Calculated properties

- Hf₂CSb (R3̄m), fixed Ti₂CSb cell: DFT-PBEsol resistivity times mean free path, ρλ (in the basal plane) 8.227 10⁻¹⁶ Ω m², resistivity times mean free path, ρλ (along c) 17.44 10⁻¹⁶ Ω m²